Simulation summary

Task: estimate the HSE result for Sr3CaH6F2 (space group Pm, No. 6).
Answer: computed band gap 4.72 eV

Task: estimate the r²SCAN result for KAl2Bi (space group Cmcm) (no spin).
Answer: computed band gap 0.00 eV

Task: estimate the r2SCAN+rVV10 result for GaAl2MoTe6 (space group P1, No. 1) (remark: without spin-orbit coupling).
Answer: computed band gap 0.05 eV

Q: What does HSE give for KGa3Te8Cl12 (space group R32, No. 155)?
A: The computed band gap is 2.06 eV.

Q: What does r²SCAN give for Cr3BO6 (space group Pnma, No. 62)?
A: The computed band gap is 2.34 eV.

Q: What does r2SCAN+rVV10 give for GaGeF7 (space group P-1, No. 2)?
A: The computed band gap is 4.96 eV.

Q: What does r²SCAN give for LaCr4N4 (space group I4/m)?
A: The computed band gap is 0.00 eV.

Task: estimate the HSE result for Hf2NbO6 (space group P21/c, No. 14).
Answer: computed band gap 1.54 eV

Task: estimate the HSE result for MgScNH2 (space group P3m1, No. 156).
Answer: computed band gap 0.83 eV

Task: estimate the HSE result for BaMn2N2 (space group C2/c, No. 15).
Answer: computed band gap 1.81 eV

Task: estimate the r2SCAN+U result for YFeSc2O6 (space group Ibca, No. 73).
Answer: computed band gap 2.69 eV

Task: estimate the G0W0 with spin-orbit coupling result for W9Se13S17 (space group P1, No. 1).
Answer: computed band gap 2.10 eV

Q: What does r2SCAN+rVV10 give for MnAs2Te4 (space group R-3m)?
A: The computed band gap is 0.43 eV.

Task: estimate the HSE result for Dy2MoO5 (space group C2/m, No. 12) (remark: 4f levels left out).
Answer: computed band gap 1.20 eV

Task: estimate the HSE result for β-strontium cyanamide (space group R-3m, No. 166).
Answer: computed band gap 4.38 eV

Task: estimate the r²SCAN result for V7Sn (space group Im-3m, No. 229).
Answer: computed band gap 0.00 eV

Task: estimate the r2SCAN+rVV10 result for ScNbMn4 (space group R3m, No. 160).
Answer: computed band gap 0.00 eV

Task: estimate the r²SCAN result for MoMn (space group Pm-3m, No. 221).
Answer: computed band gap 0.00 eV

Task: estimate the HSE06 with spin-orbit coupling result for SrSb2 (space group P21/m, No. 11).
Answer: computed band gap 0.00 eV

Q: What does r²SCAN give for MnAu2Sn3 (space group P3m1)?
A: The computed band gap is 0.00 eV.

Q: What does r²SCAN give for thallium orthosilicate (space group P213, No. 198)?
A: The computed band gap is 2.88 eV.

Q: What does r²SCAN give for Cs3BaInSn3 (space group C2/c, No. 15)?
A: The computed band gap is 0.30 eV.

Q: What does HSE give for AgSnBr3 (space group R3c)?
A: The computed band gap is 3.05 eV.

Task: estimate the r2SCAN+rVV10 result for InSnAs (space group P-3m1).
Answer: computed band gap 0.00 eV

Q: What does HSE give for La3BiS3 (space group R3c, No. 161)?
A: The computed band gap is 0.84 eV.

Q: What does r²SCAN give for HfNb2O5 (space group P-1, No. 2)?
A: The computed band gap is 1.08 eV.

Task: estimate the r2SCAN+D4 result for HfZrPt2GeSi (space group P21/m, No. 11).
Answer: computed band gap 0.00 eV

Task: estimate the r2SCAN+U+rVV10 result for CrMoF7 (space group C2/c, No. 15).
Answer: computed band gap 1.74 eV

Q: What does r²SCAN give for MgZnTe2 (space group I-42d)?
A: The computed band gap is 2.41 eV.

Task: estimate the r2SCAN+U result for PdTiO2 (space group R-3m, No. 166).
Answer: computed band gap 0.00 eV

Task: estimate the r²SCAN result for CsBeVS3 (space group P21/m, No. 11).
Answer: computed band gap 0.64 eV

Task: estimate the r2SCAN+rVV10 result for NbVS4 (space group Pmma, No. 51).
Answer: computed band gap 0.10 eV